DFT results

the gas-phase reaction ReO3(OtBu) → ReO3 + OtBu was studied in PBE0-D3(BJ), where its Re-O bond distance to the departing ligand in the reactant complex equals 1.828 angstrom, its total bond order to the leaving ligand (Wiberg-Mayer analysis) equals 0.87, its inverse compliance constant of the breaking bond equals 490 N/m, its Bader fragment charge of the leaving ligand before dissociation equals -0.42 e and its bond snapping energy (electronic, unrelaxed fragments) equals 447 kJ/mol.